DFT results

When wurtzite AlSb (P63mc) is calculated with PBEsol+SOC, the calculated band gap Eg is 0.6 eV. When AlSb (zincblende, F-43m) is measured, the band gap is 1.58 eV (300 K).
We ran DFT (LDA) on monoclinic Ga4Se3S (Cm, #8) and found that its ΔEf is -0.6 eV per atom.
We ran MACE-MPA-0 (machine-learned potential) on hexagonal Ti3C2Ge (P63/mmc, #194) (+0.75% biaxial strain in the (0001) plane) and found that its lowest optical phonon frequency at Γ (imaginary shown as negative) is 76.00 cm⁻¹.
When tetragonal tungsten molybdenum oxide (WMoO6) (P4/n, #85) (-1.5% uniaxial strain along [100]) is calculated with HSE06@PBE, the calculated band gap Eg is 2.4 eV.
We ran HSE06@PBE on a freestanding sheet of molybdenum sulfide (MoS2) (+1.2% biaxial strain in its plane) and found that its E_vac − E_CBM is 4.1 eV.
We ran SevenNet-0 (machine-learned potential) on MgZnO2 (P3m1) (P3m1 order with 12% unlike pairs) and found that its configurational energy relative to the ordered P3m1 structure containing 38% unlike pairs is 5.865 meV/atom.
When orthorhombic GaB2N3 (Imm2, #44) is calculated with DFT-PBEsol, the lowest optical phonon frequency at Γ (imaginary shown as negative) is 277.6 cm⁻¹, the ε∞ (isotropic average) is 5.231 and the polarization-averaged long-wavelength refractive index is 2.287.
We ran DFT-PBE on CdNiSe2 (R3m) and found that its mean atomic volume is 24 Å^3/atom.